Simulation summary

| formula | space group | theory | result |
|---|---|---|---|
| iron(II) oxide (FeO) | C2/c | r2SCAN+U shifted to the HSE06 gap | theoretical onset–gap separation (E_onset − E_gap) 1.16 eV; direct absorption edge (α = 10 μm⁻¹) 3.93 eV; α_direct at λ = 589 nm 0.00 per μm; theoretical maximum power conversion efficiency of a 0.5 μm thick solar cell from direct absorption 1.9 % |
| BaAu₃As₃ | Pm-3n | hybrid DFT (HSE06) | theoretical band gap with SOC 0.00 eV |
| Fe4Co3 | R-3m | DFT (r2SCAN) | position of the reflectivity dip 430 nm; R_min at the reflectivity dip 50 % |
| La3Ni2Pt2Ge4 | Immm | DFT (r2SCAN) | E_form -1.0 eV/atom |